Relaxed structures from a DFT study of these cases:
- bis(1-dimethylamino-2-propoxo)copper adsorbed on a full inhibitor layer of (dimethylamino)trimethylsilane (bound by SiMe3(NMe2) + H* → SiC3H9* + C2H7N; 0.7 per nm²) on methylated amorphous SiO2 (a model of SiOCH), with 2.8 Si-CH3 and 1.4 OH per nm²
- the reaction O-H* + Cu(dmap)2 → O-Cu(dmap)* + Hdmap (Cu(dmap)2 = bis(1-dimethylamino-2-propoxo)copper) at a full inhibitor layer of (dimethylamino)trimethylsilane (bound by SiMe3(NMe2) + H* → SiC3H9* + C2H7N; 0.7 per nm²) on methylated amorphous SiO2 (a model of SiOCH), with 2.8 Si-CH3 and 1.4 OH per nm²
- the reaction O-[C3H9Si]* + Cu(dmap)2 → O-Cu(dmap)* + [C3H9Si]dmap (Cu(dmap)2 = bis(1-dimethylamino-2-propoxo)copper) at a full inhibitor layer of (dimethylamino)trimethylsilane (bound by SiMe3(NMe2) + H* → SiC3H9* + C2H7N; 0.7 per nm²) on methylated amorphous SiO2 (a model of SiOCH), with 2.8 Si-CH3 and 1.4 OH per nm²

They can include metastable forms and reference structures, such as a clean host or a free molecule. Learned potentials proposed many of the starting structures, and made any amorphous part.

A slab (C17CuH52N2O58Si30, net moment 1 μB), relaxed in r2SCAN+rVV10 with the first 34 atoms held:
160
Lattice="12.0481 0 0 -0.1842 12.0409 0 0 0 30" pbc="T T F"
H 6.495 8.504 6
H 1.397 2.37 6.221
H 5.891 4.253 6.189
H 11.44 11.547 6.235
O 0.269 11.591 6.618
O 0.771 2.226 6.933
O 8.161 3.645 7.092
H 10.633 4.226 7.212
Si 6.606 3.958 7.436
Si 6.571 8.685 7.449
Si 0.771 0.764 7.654
O 7.192 10.182 7.744
H 2.94 4.14 7.884
Si 9.444 3.98 8.027
O 5.941 2.668 8.148
O 7.549 7.546 8.092
O 5.076 8.57 8.086
O 2.237 0.405 8.21
O 6.488 5.182 8.481
O 9.145 0.083 8.704
O 11.695 0.874 8.784
O 9.067 5.368 8.81
O 3.884 10.753 8.875
O 9.703 2.679 8.951
Si 7.654 6.183 8.968
Si 7.948 10.878 9.001
Si 3.326 0.06 9.346
Si 10.2 1.178 9.301
Si 4.285 9.267 9.312
O 8.806 9.659 9.647
O 2.968 8.441 9.835
O 6.863 11.426 10.101
O 5.329 9.28 10.562
O 2.308 11.819 10.685
Si 3.015 4.3 9.331
O 3.012 5.895 9.47
O 4.473 1.164 9.663
Si 5.368 2.515 9.672
O 4.382 3.745 9.989
O 1.799 3.609 10.155
O 7.304 6.467 10.514
Si 2.849 7.025 10.582
O 6.533 2.629 10.818
O 10.321 1.08 10.903
Si 9.195 9.486 11.215
O 1.407 6.797 11.292
O 11.723 3.25 11.542
O 10.671 10.037 11.485
O 4.134 7.033 11.586
Si 1.292 3.318 11.667
O 9.021 7.971 11.718
Si 7.084 11.47 11.715
Si 10.464 2.322 11.932
O 9.043 3.151 11.868
Si 4.976 8.397 11.918
Si 7.579 2.414 12.045
Si 7.683 7.085 11.95
Si 1.994 0.3 12.123
O 7.928 0.847 12.066
O 8.164 10.35 12.1
O 1.97 1.933 12.21
O 0.299 11.853 12.322
O 6.413 7.953 12.52
O 1.66 4.578 12.654
O 5.844 11.28 12.734
Si 1.138 6.127 12.751
Si 11.432 10.617 12.782
O 3.986 9.245 12.873
O 8.036 5.948 13.013
O 11.672 6.159 13.342
O 0.3 9.377 13.268
O 2.712 11.607 13.252
O 10.759 1.808 13.422
O 7.095 2.767 13.552
H 9.229 3.876 13.751
O 1.914 7.165 13.752
Si 3.346 10.28 13.947
O 10.417 11.231 13.905
Si 1.129 8.487 14.338
Si 5.945 11.267 14.403
Si 10.326 0.695 14.519
O 9.207 4.284 14.627
Si 8.493 5.756 14.569
H 8.227 10.335 14.706
O 8.771 0.98 14.834
H 6.963 9.106 14.769
O 6.21 0.749 14.914
Si 7.389 1.86 14.92
Si 11.282 6.508 14.925
O 2.273 9.487 14.882
O 4.502 10.749 14.945
H 2.244 1.277 15.019
O 9.687 6.81 14.983
C 7.219 10.128 15.055
H 1.408 2.817 15.234
H 6.253 5.296 15.399
H 6.639 7.014 15.413
O 0.03 7.894 15.369
C 7.034 6.02 15.641
C 1.799 1.945 15.76
H 11.423 4.217 15.794
O 11.182 0.868 15.852
H 0.914 5.089 15.965
C 11.875 5.176 16.043
H 7.174 10.214 16.146
H 2.612 2.277 16.411
C 7.282 2.739 16.523
H 6.338 3.273 16.634
H 8.104 3.427 16.696
H 7.243 6.007 16.711
H 4.771 7.943 16.676
H 9.469 10.155 16.706
H 0.535 10.641 16.675
Si 0.496 1.075 16.767
H 11.638 5.416 17.08
H 4.235 10.04 17.246
H 2.033 11.394 17.199
H 4.787 0.437 17.278
H 7.307 1.957 17.287
C 0.947 11.439 17.295
H 9.707 8.085 17.434
H 9.358 5.685 17.733
C 4.587 7.614 17.699
C 9.461 10.588 17.706
H 8.798 11.454 17.725
H 3.517 7.388 17.808
H 5.178 6.723 17.903
H 11.66 3.058 17.96
H 10.481 10.897 17.957
C -0.008 2.078 18.251
C 4.304 9.95 18.332
H 0.698 11.215 18.336
C 4.776 0.396 18.371
O 6.468 10.931 18.414
C 9.657 8.29 18.508
Cu 6.985 9.131 18.528
N 4.989 8.673 18.629
H 3.749 0.543 18.722
O 7.491 7.339 18.733
N 8.977 9.593 18.669
H 3.286 9.939 18.749
H 5.389 1.214 18.752
H 11.256 1.567 18.816
C 9.35 5.822 18.817
H 0.842 2.234 18.921
H 10.682 8.337 18.907
C 5.155 11.107 18.851
H 10.367 5.687 19.197
C 8.808 7.201 19.162
H 8.713 5.053 19.254
C 4.751 8.233 20.01
C 9.13 10.131 20.028
H 5.107 11.108 19.96
H 8.552 11.051 20.099
H 5.371 7.36 20.207
H 3.692 7.983 20.156
H 10.188 10.338 20.241
H 8.88 7.314 20.264
H 5.022 9.03 20.703
H 8.757 9.415 20.76

A slab (C17CuH52N2O58Si30, net moment 1 μB), relaxed in r2SCAN+rVV10 with the first 34 atoms held:
160
Lattice="12.0481 0 0 -0.1842 12.0409 0 0 0 30" pbc="T T F"
H 6.495 8.504 6
H 1.397 2.37 6.221
H 5.891 4.253 6.189
H 11.44 11.547 6.236
O 0.269 11.591 6.618
O 0.771 2.226 6.933
O 8.161 3.645 7.092
H 10.633 4.226 7.212
Si 6.606 3.958 7.436
Si 6.571 8.685 7.449
Si 0.771 0.764 7.654
O 7.192 10.182 7.744
H 2.94 4.14 7.884
Si 9.444 3.98 8.027
O 5.941 2.668 8.148
O 7.549 7.546 8.092
O 5.076 8.57 8.086
O 2.237 0.405 8.21
O 6.488 5.182 8.481
O 9.145 0.083 8.704
O 11.695 0.874 8.784
O 9.067 5.368 8.81
O 3.884 10.753 8.875
O 9.703 2.679 8.951
Si 7.654 6.183 8.968
Si 7.948 10.878 9.001
Si 3.326 0.06 9.346
Si 10.2 1.178 9.301
Si 4.285 9.267 9.312
O 8.806 9.659 9.647
O 2.968 8.441 9.835
O 6.863 11.426 10.101
O 5.329 9.28 10.562
O 2.308 11.819 10.685
Si 3.016 4.299 9.332
O 3.011 5.894 9.471
O 4.474 1.164 9.663
Si 5.37 2.514 9.673
O 4.384 3.744 9.99
O 1.801 3.605 10.156
O 7.3 6.464 10.514
Si 2.849 7.025 10.582
O 6.536 2.631 10.821
O 10.325 1.083 10.903
Si 9.195 9.477 11.214
O 1.41 6.795 11.298
O 11.726 3.255 11.55
O 10.678 10.014 11.474
O 4.133 7.035 11.587
Si 1.295 3.318 11.67
O 9.013 7.964 11.722
Si 7.093 11.47 11.713
Si 10.472 2.318 11.939
O 9.049 3.148 11.884
Si 4.968 8.402 11.918
Si 7.583 2.411 12.048
Si 7.668 7.087 11.953
Si 1.99 0.299 12.122
O 7.94 0.846 12.056
O 8.171 10.349 12.099
O 1.966 1.931 12.215
O 0.298 11.841 12.308
O 6.406 7.965 12.517
O 1.677 4.574 12.654
O 5.855 11.287 12.735
Si 1.155 6.123 12.76
Si 11.441 10.598 12.768
O 3.977 9.253 12.869
O 7.988 5.953 13.03
O 0.316 9.362 13.25
O 2.706 11.612 13.255
O 10.78 1.792 13.424
O 11.691 6.141 13.354
O 7.093 2.748 13.558
H 9.235 3.898 13.718
O 1.928 7.165 13.758
Si 3.342 10.285 13.947
O 10.42 11.21 13.884
Si 1.137 8.485 14.338
Si 5.955 11.258 14.4
Si 10.339 0.668 14.508
O 9.212 4.29 14.602
Si 8.494 5.762 14.57
H 7.009 9.098 14.652
O 8.783 0.959 14.809
H 8.238 10.354 14.793
O 6.232 0.729 14.946
Si 7.409 1.843 14.921
Si 11.278 6.514 14.923
O 9.687 6.829 14.937
O 2.267 9.499 14.888
O 4.503 10.76 14.933
C 7.213 10.096 15.045
H 2.261 1.101 15.26
H 1.518 2.691 15.442
H 6.228 5.428 15.386
O 0.032 7.895 15.362
C 7.099 5.987 15.734
O 11.188 0.816 15.845
H 11.426 4.219 15.775
H 6.819 7.04 15.821
C 1.824 1.793 15.984
H 0.853 5.148 16.133
C 11.81 5.191 16.083
H 7.105 10.043 16.133
C 7.341 2.72 16.529
H 2.621 2.079 16.676
H 6.414 3.28 16.653
H 8.187 3.383 16.684
H 7.335 5.653 16.744
H 4.443 6.7 16.735
H 8.843 8.47 16.828
H 4.671 9.145 16.818
H 1.135 10.752 16.82
Si 0.397 1.023 16.896
H 11.444 5.406 17.09
H 9.459 10.091 17.197
H 4.888 11.282 17.225
H 7.37 1.941 17.297
H 2.979 7.431 17.409
H 10.464 8.665 17.541
C 9.437 9.054 17.529
C 4.045 7.256 17.584
C 0.682 11.396 17.577
C 4.799 8.567 17.751
H 11.591 3.116 17.907
O 6.153 8.344 18.019
H 11.855 10.883 17.982
C 4.836 11.642 18.25
C 11.837 2.118 18.271
H 4.026 0.04 18.41
H 5.786 0.359 18.412
H 1.404 11.508 18.391
H 4.162 6.641 18.481
H 8.158 7.011 18.585
H 10.941 1.697 18.73
H 3.167 9.707 18.692
H 9.596 11.641 18.713
N 8.834 8.963 18.866
C 4.195 9.376 18.898
Cu 6.955 9.799 18.87
H 0.545 2.224 19.053
N 5.066 10.536 19.188
H 9.8 7.126 19.302
C 8.79 7.559 19.282
O 7.748 11.333 19.58
C 9.135 11.266 19.65
H 4.19 8.744 19.791
H 10.641 9.655 19.754
C 9.555 9.809 19.84
H 8.351 7.488 20.277
C 4.907 11.018 20.562
H 9.526 1.111 20.665
H 3.884 11.382 20.73
H 5.624 11.819 20.734
C 9.846 0.076 20.797
H 10.939 0.056 20.849
H 9.237 9.496 20.839
H 5.115 10.206 21.258
H 9.254 11.755 21.743

A slab (C17CuH52N2O58Si30, net moment 1 μB), relaxed in r2SCAN+rVV10 with the first 34 atoms held:
160
Lattice="12.0481 0 0 -0.1842 12.0409 0 0 0 30" pbc="T T F"
H 6.495 8.504 6
H 1.397 2.37 6.221
H 5.891 4.253 6.189
H 11.44 11.547 6.235
O 0.269 11.591 6.618
O 0.771 2.226 6.933
O 8.161 3.645 7.092
H 10.633 4.226 7.212
Si 6.606 3.958 7.436
Si 6.571 8.685 7.449
Si 0.771 0.764 7.654
O 7.192 10.182 7.744
H 2.94 4.14 7.884
Si 9.444 3.98 8.027
O 5.941 2.668 8.148
O 7.549 7.546 8.092
O 5.076 8.57 8.086
O 2.237 0.405 8.21
O 6.488 5.182 8.481
O 9.145 0.083 8.704
O 11.695 0.874 8.784
O 9.067 5.368 8.81
O 3.884 10.753 8.875
O 9.703 2.679 8.951
Si 7.654 6.183 8.968
Si 7.948 10.878 9.001
Si 3.326 0.06 9.346
Si 10.2 1.178 9.301
Si 4.285 9.267 9.312
O 8.806 9.659 9.647
O 2.968 8.441 9.835
O 6.863 11.426 10.101
O 5.329 9.28 10.562
O 2.308 11.819 10.685
Si 3.016 4.299 9.333
O 3.01 5.894 9.472
O 4.474 1.164 9.664
Si 5.371 2.514 9.673
O 4.385 3.745 9.991
O 1.801 3.604 10.156
O 7.297 6.472 10.51
Si 2.851 7.025 10.583
O 6.541 2.631 10.814
O 10.326 1.078 10.904
Si 9.2 9.48 11.212
O 1.411 6.798 11.3
O 10.683 10.02 11.466
O 11.73 3.244 11.557
O 4.137 7.034 11.585
Si 1.3 3.315 11.672
O 9.021 7.966 11.718
Si 7.089 11.465 11.715
Si 10.475 2.31 11.944
O 9.054 3.142 11.881
Si 7.676 7.088 11.946
Si 4.974 8.401 11.919
Si 7.585 2.41 12.043
Si 1.999 0.297 12.127
O 7.93 0.843 12.063
O 8.174 10.349 12.096
O 1.977 1.931 12.214
O 0.304 11.846 12.321
O 6.412 7.961 12.52
O 1.676 4.575 12.654
O 5.853 11.268 12.737
Si 1.152 6.123 12.758
Si 11.439 10.603 12.766
O 3.98 9.246 12.874
O 8.013 5.939 13.002
O 0.316 9.367 13.246
O 11.686 6.145 13.349
O 2.718 11.61 13.258
O 10.776 1.788 13.431
O 7.095 2.763 13.548
H 9.236 3.882 13.731
O 1.923 7.162 13.761
O 10.403 11.207 13.873
Si 3.35 10.281 13.952
Si 1.134 8.487 14.334
Si 5.955 11.256 14.406
Si 10.329 0.661 14.513
O 9.223 4.295 14.606
Si 8.493 5.759 14.552
H 8.239 10.355 14.737
O 8.778 0.974 14.824
H 6.996 9.107 14.763
O 6.217 0.74 14.915
Si 7.395 1.853 14.913
Si 11.274 6.52 14.918
O 9.681 6.833 14.933
O 2.268 9.494 14.887
O 4.511 10.74 14.949
H 2.253 1.356 15.144
H 1.258 2.814 15.131
C 7.229 10.128 15.07
H 6.242 5.354 15.391
O 0.025 7.903 15.358
H 6.713 7.049 15.494
C 7.061 6.024 15.658
O 11.193 0.77 15.847
C 1.704 2.056 15.779
H 11.384 4.242 15.813
H 0.863 5.119 16.059
C 11.821 5.204 16.078
H 7.174 10.199 16.163
H 2.44 2.552 16.418
C 7.301 2.75 16.505
H 9.435 9.251 16.481
H 6.349 3.266 16.633
H 8.112 3.458 16.646
H 7.282 5.936 16.725
H 1.204 10.902 16.705
Si 0.435 1.159 16.807
H 4.799 7.748 16.766
H 11.528 5.45 17.101
H 7.37 1.984 17.282
H 4.52 9.912 17.32
H 5.297 0.286 17.393
H 9.694 7.265 17.444
C 9.706 9.748 17.411
H 10.798 9.842 17.448
H 9.246 10.737 17.443
C 1.015 11.642 17.485
C 4.598 7.452 17.795
H 11.341 3.098 17.871
H 3.512 7.339 17.923
H 1.981 11.882 17.94
H 9.161 4.955 17.993
H 5.098 6.506 18.001
C 11.815 2.178 18.215
H 0.392 11.182 18.255
C 4.581 9.814 18.407
C 5.314 0.218 18.483
C 9.732 7.573 18.492
N 9.215 8.956 18.544
O 6.838 10.558 18.462
Cu 7.169 8.715 18.579
N 5.124 8.471 18.706
H 11.064 1.604 18.765
H 10.779 7.54 18.834
H 3.568 9.919 18.824
H 4.32 0.468 18.868
H 6.019 0.957 18.866
H 0.56 2.449 18.917
O 7.493 6.887 18.868
C 5.558 10.867 18.925
C 9.195 5.197 19.059
C 8.803 6.652 19.279
H 10.203 4.988 19.431
H 8.493 4.54 19.575
C 9.564 9.626 19.804
H 9.072 10.597 19.824
H 10.653 9.752 19.883
H 5.527 10.852 20.035
C 4.86 8.072 20.096
H 5.377 7.134 20.291
H 3.781 7.953 20.263
H 8.927 6.867 20.361
H 9.216 9.032 20.649
H 5.239 8.836 20.775

A slab (C7H28O56Si30), relaxed in r2SCAN+rVV10 with the first 34 atoms held:
121
Lattice="12.0481 0 0 -0.1842 12.0409 0 0 0 27.5" pbc="T T F"
H 6.495 8.504 6
H 1.397 2.37 6.221
H 5.891 4.253 6.189
H 11.44 11.547 6.235
O 0.269 11.591 6.618
O 0.771 2.226 6.933
O 8.161 3.645 7.092
H 10.633 4.226 7.212
Si 6.606 3.958 7.436
Si 6.571 8.685 7.449
Si 0.771 0.764 7.654
O 7.192 10.182 7.743
H 2.94 4.14 7.884
Si 9.444 3.98 8.027
O 5.941 2.668 8.148
O 7.549 7.546 8.092
O 5.076 8.57 8.086
O 2.237 0.405 8.21
O 6.488 5.182 8.481
O 9.145 0.083 8.704
O 11.695 0.874 8.784
O 9.067 5.368 8.81
O 3.884 10.753 8.875
O 9.703 2.679 8.951
Si 7.654 6.183 8.968
Si 7.948 10.878 9
Si 3.326 0.06 9.347
Si 10.2 1.178 9.301
Si 4.285 9.267 9.312
O 8.806 9.659 9.647
O 2.968 8.441 9.835
O 6.863 11.426 10.101
O 5.329 9.28 10.562
O 2.308 11.819 10.685
Si 3.016 4.299 9.331
O 3.014 5.894 9.467
O 4.473 1.164 9.663
Si 5.368 2.515 9.67
O 4.384 3.745 9.99
O 1.803 3.604 10.156
O 7.304 6.466 10.514
Si 2.85 7.023 10.58
O 6.539 2.63 10.809
O 10.325 1.086 10.904
Si 9.202 9.483 11.213
O 1.409 6.788 11.291
O 11.729 3.256 11.545
O 10.679 10.033 11.476
O 4.136 7.032 11.582
Si 1.299 3.316 11.67
O 9.02 7.969 11.72
Si 7.091 11.467 11.715
Si 10.471 2.326 11.936
O 9.045 3.151 11.881
Si 7.675 7.093 11.949
Si 4.97 8.4 11.917
Si 7.579 2.412 12.039
Si 2.006 0.297 12.13
O 7.932 0.847 12.059
O 8.174 10.35 12.098
O 1.972 1.931 12.215
O 0.315 11.839 12.335
O 6.41 7.965 12.517
O 1.679 4.573 12.654
O 5.863 11.27 12.746
Si 1.154 6.122 12.755
Si 11.433 10.61 12.781
O 3.978 9.247 12.867
O 7.999 5.959 13.027
O 0.283 9.359 13.272
O 2.738 11.616 13.257
O 10.775 1.81 13.424
O 11.692 6.134 13.356
O 7.07 2.758 13.54
H 9.214 3.89 13.739
O 1.927 7.17 13.745
O 10.406 11.236 13.884
Si 3.357 10.279 13.953
Si 1.132 8.483 14.338
Si 5.963 11.249 14.413
Si 10.324 0.693 14.51
O 9.18 4.287 14.619
Si 8.498 5.773 14.567
H 7.078 9.12 14.665
O 8.769 1 14.812
H 8.275 10.403 14.761
O 6.22 0.728 14.938
Si 7.38 1.859 14.906
Si 11.288 6.502 14.93
O 9.696 6.822 14.947
O 2.264 9.5 14.876
C 7.266 10.124 15.05
O 4.526 10.717 14.95
H 2.261 1.085 15.276
H 1.488 2.663 15.436
H 6.245 5.406 15.444
O 0.05 7.872 15.374
H 6.764 7.08 15.645
C 7.09 6.04 15.715
H 11.398 4.2 15.775
O 11.16 0.851 15.853
C 1.808 1.777 15.989
H 0.856 5.09 16.089
C 11.814 5.162 16.073
H 7.203 10.091 16.14
C 7.258 2.76 16.498
H 6.319 3.309 16.576
H 2.595 2.083 16.684
H 8.088 3.437 16.672
H 1.015 10.698 16.692
H 7.356 5.845 16.755
Si 0.385 0.989 16.895
H 11.486 5.384 17.091
H 7.258 1.999 17.283
C 0.645 11.33 17.501
H 11.829 10.835 17.949
H 11.538 3.031 17.981
C 11.854 2.042 18.316
H 1.432 11.382 18.258
H 11.008 1.573 18.825
H 0.603 2.177 19.052

A slab (C17CuH52N2O58Si30, net moment 1 μB), relaxed in r2SCAN+rVV10 with the first 34 atoms held:
160
Lattice="12.0481 0 0 -0.1842 12.0409 0 0 0 30" pbc="T T F"
H 6.495 8.504 6
H 1.397 2.37 6.221
H 5.891 4.253 6.189
H 11.44 11.547 6.235
O 0.269 11.591 6.618
O 0.771 2.226 6.933
O 8.161 3.645 7.092
H 10.633 4.226 7.212
Si 6.606 3.958 7.436
Si 6.571 8.685 7.449
Si 0.771 0.764 7.654
O 7.192 10.182 7.744
H 2.94 4.14 7.884
Si 9.444 3.98 8.027
O 5.941 2.668 8.148
O 7.549 7.546 8.092
O 5.076 8.57 8.086
O 2.237 0.405 8.21
O 6.488 5.182 8.481
O 9.145 0.083 8.704
O 11.695 0.874 8.784
O 9.067 5.368 8.81
O 3.884 10.753 8.875
O 9.703 2.679 8.951
Si 7.654 6.183 8.968
Si 7.948 10.878 9.001
Si 3.326 0.06 9.346
Si 10.2 1.178 9.301
Si 4.285 9.267 9.312
O 8.806 9.659 9.647
O 2.968 8.441 9.835
O 6.863 11.426 10.101
O 5.329 9.28 10.562
O 2.308 11.819 10.685
Si 3.033 4.285 9.319
O 3.071 5.882 9.437
O 4.474 1.157 9.661
Si 5.368 2.506 9.659
O 4.387 3.732 9.999
O 1.812 3.565 10.11
Si 2.87 7.009 10.54
O 7.341 6.356 10.567
O 6.558 2.626 10.753
O 10.363 1.106 10.904
O 1.398 6.751 11.177
Si 9.167 9.467 11.215
O 11.757 3.285 11.544
O 10.638 10.008 11.537
Si 1.326 3.294 11.632
O 4.122 7.036 11.583
O 9.003 7.934 11.633
O 9.062 3.198 11.733
Si 7.089 11.498 11.726
Si 10.467 2.384 11.904
Si 4.986 8.389 11.916
O 7.963 0.876 12.016
Si 7.628 2.453 11.952
Si 7.702 7.033 12.002
Si 1.958 0.269 12.113
O 8.128 10.333 12.102
O 1.95 1.9 12.209
O 0.272 11.805 12.325
O 6.417 7.933 12.499
O 1.794 4.558 12.569
Si 1.193 6.079 12.635
Si 11.376 10.612 12.834
O 5.876 11.362 12.8
O 4.047 9.246 12.917
O 11.743 5.997 13.242
O 2.658 11.548 13.226
O 8.084 6.133 13.291
O 10.714 1.886 13.415
O 7.102 2.85 13.425
O 0.171 9.356 13.421
O 1.926 7.171 13.607
H 10.153 8.289 13.819
Si 3.311 10.256 13.95
O 10.371 11.307 13.915
H 8.607 9.088 14.017
Si 1.093 8.386 14.337
Si 10.244 0.772 14.489
C 9.297 8.397 14.483
Si 5.844 11.437 14.468
O 8.671 1.019 14.748
Si 7.346 1.985 14.803
Si 8.625 6.703 14.773
H 4.918 7.212 14.779
O 6.097 0.951 14.92
Si 11.553 6.063 14.89
O 2.245 9.409 14.855
O 4.399 10.863 14.954
H 1.97 0.841 15.102
H 5.397 5.575 15.227
O 9.989 5.845 15.19
H 3.667 6.041 15.248
H 6.866 9.343 15.16
O 0.11 7.56 15.349
H 8.072 10.645 15.275
H 1.521 4.737 15.4
C 4.693 6.376 15.44
H 9.658 8.844 15.41
C 7.024 10.398 15.397
H 0.049 3.762 15.502
C 0.479 4.742 15.728
O 11.038 0.997 15.862
O 7.589 6.546 15.966
C 1.842 1.121 16.149
H 8.364 3.741 16.102
H 11.601 10.247 16.093
H 1.915 2.21 16.208
C 7.463 3.134 16.209
H 6.615 3.817 16.224
H 3.993 8.626 16.291
H 6.734 10.525 16.445
H 2.69 0.699 16.696
Si 0.23 0.516 16.848
H 0.469 4.877 16.812
N 4.838 6.808 16.835
C 0.006 10.693 16.981
C 3.927 7.935 17.129
H 1.01 10.279 17.086
H 7.512 2.617 17.167
H 2.889 7.578 17.208
Cu 6.697 7.584 17.325
H 7.793 5.461 17.403
H 9.222 9.388 17.36
H 10.211 4.607 17.478
H 5.298 4.883 17.549
H 9.74 7.05 17.491
H 3.56 5.289 17.568
C 4.576 5.674 17.734
H 3.749 10.598 17.652
H 11.466 10.369 17.842
O 5.77 8.942 18.202
H 11.992 2.384 18.441
O 7.739 5.277 18.367
C 4.413 8.679 18.364
C 8.782 9.362 18.356
H 7.941 10.052 18.4
C 11.976 1.295 18.511
C 9.4 7.043 18.529
C 3.647 9.981 18.548
C 10.072 4.627 18.561
N 8.293 8.009 18.648
H 2.586 9.795 18.737
H 4.674 5.99 18.771
H 11.008 0.997 18.921
H 9.782 3.629 18.889
C 8.991 5.628 18.932
H 11.025 4.882 19.031
H 9.544 9.661 19.088
H 0.701 0.994 19.223
H 10.239 7.369 19.163
H 4.238 8.052 19.263
H 4.057 10.53 19.397
H 8.84 5.593 20.015
C 7.747 7.995 20.018
H 7.022 8.799 20.103
H 7.243 7.049 20.205
H 8.559 8.13 20.746

A slab (C12CuH39NO57Si30, net moment 1 μB), relaxed in r2SCAN+rVV10 with the first 34 atoms held:
140
Lattice="12.0481 0 0 -0.1842 12.0409 0 0 0 30" pbc="T T F"
H 6.495 8.504 6
H 1.397 2.37 6.221
H 5.891 4.253 6.189
H 11.44 11.547 6.235
O 0.269 11.591 6.618
O 0.771 2.226 6.933
O 8.161 3.645 7.092
H 10.633 4.226 7.212
Si 6.606 3.958 7.436
Si 6.571 8.685 7.449
Si 0.771 0.764 7.654
O 7.192 10.182 7.744
H 2.94 4.14 7.884
Si 9.444 3.98 8.027
O 5.941 2.668 8.148
O 7.549 7.546 8.092
O 5.076 8.57 8.086
O 2.237 0.405 8.21
O 6.488 5.182 8.481
O 9.145 0.083 8.704
O 11.695 0.874 8.784
O 9.067 5.368 8.81
O 3.884 10.753 8.875
O 9.703 2.679 8.951
Si 7.654 6.183 8.968
Si 7.948 10.878 9.001
Si 3.326 0.06 9.346
Si 10.2 1.178 9.301
Si 4.285 9.267 9.312
O 8.806 9.659 9.647
O 2.968 8.441 9.835
O 6.863 11.426 10.101
O 5.329 9.28 10.562
O 2.308 11.819 10.685
Si 3.029 4.283 9.32
O 3.069 5.88 9.439
O 4.476 1.158 9.663
Si 5.368 2.509 9.661
O 4.383 3.732 9.998
O 1.811 3.558 10.112
O 7.324 6.373 10.547
Si 2.872 7.01 10.542
O 6.549 2.647 10.766
O 10.363 1.103 10.903
O 1.402 6.748 11.181
Si 9.176 9.475 11.213
O 10.652 10.005 11.531
Si 1.329 3.281 11.635
O 11.762 3.273 11.555
O 4.125 7.04 11.586
O 9.011 7.942 11.628
O 9.065 3.201 11.734
Si 7.093 11.503 11.733
Si 10.465 2.377 11.907
Si 4.997 8.389 11.921
O 7.954 0.889 12.001
Si 7.627 2.466 11.96
Si 7.711 7.035 11.973
Si 1.965 0.257 12.121
O 8.144 10.345 12.101
O 1.957 1.891 12.216
O 0.282 11.79 12.337
O 6.428 7.922 12.499
O 1.804 4.548 12.569
Si 1.195 6.068 12.635
Si 11.384 10.595 12.838
O 5.906 11.361 12.839
O 4.069 9.234 12.942
O 11.745 5.98 13.235
O 8.119 6.064 13.187
O 2.665 11.528 13.229
O 10.701 1.866 13.413
O 7.119 2.86 13.445
O 0.162 9.33 13.429
O 1.932 7.154 13.612
O 10.377 11.279 13.919
H 10.079 8.338 13.952
Si 3.321 10.244 13.971
H 8.472 9.025 14.067
H 4.479 6.321 14.288
Si 1.089 8.363 14.344
Si 10.229 0.743 14.477
C 9.167 8.349 14.547
Si 5.846 11.457 14.509
H 3.521 4.871 14.648
O 8.647 0.962 14.702
H 5.302 4.799 14.675
Si 8.588 6.603 14.698
Si 7.371 1.985 14.819
O 6.09 0.985 14.944
C 4.435 5.421 14.898
Si 11.528 6.035 14.881
O 2.244 9.39 14.863
O 4.396 10.876 14.971
O 9.964 5.811 15.151
O 0.105 7.525 15.345
H 8.062 10.633 15.34
H 1.92 0.374 15.405
H 1.435 4.615 15.438
H 6.802 9.382 15.359
H 11.963 3.716 15.457
H 9.42 8.749 15.531
C 7.008 10.445 15.5
C 0.384 4.667 15.724
O 7.474 6.295 15.774
O 10.998 1.002 15.854
H 3.49 7.584 15.891
H 7.103 4.041 16.174
H 1.89 1.909 16.263
C 7.624 3.088 16.259
H 8.686 3.339 16.322
N 4.452 5.791 16.322
H 11.692 10.137 16.303
C 1.74 0.833 16.379
H 6.762 10.677 16.541
H 2.425 6.373 16.647
C 3.428 6.815 16.662
H 0.328 4.779 16.81
Cu 6.097 6.839 16.776
H 5.056 3.857 16.875
Si 0.023 0.468 16.994
H 3.313 4.158 17.028
H 2.508 0.456 17.059
H 7.343 2.59 17.188
C 4.311 4.593 17.164
C 11.612 10.686 17.244
H 3.143 9.433 17.451
H 10.615 10.491 17.649
H 0.296 10.264 17.936
C 3.785 7.453 18
O 5.151 7.765 17.99
H 4.448 4.855 18.211
H 1.884 8.461 18.246
C 2.95 8.701 18.238
H 11.825 2.493 18.388
C 11.709 1.419 18.551
H 3.564 6.735 18.812
H 10.687 1.242 18.893
H 3.216 9.142 19.199
H 0.338 1.128 19.357
